Calculated properties

compound & method & B–F distance in the transition state, breaking bond [angstrom] & abs(ν$_{imag}$) at the TS, rigid slab [cm-1] & Q$_{ads}$^TS (Bader, net) [e] & E$_{ZPE}$(TS) − E$_{ZPE}$(IS) [eV] \\
\hline
BF$_3$* dissociation to BF$_2$* + F* at the (111) surface of iridium & rev-vdW-DF2 & 2.16 & 158 & -0.43 & -0.05 \\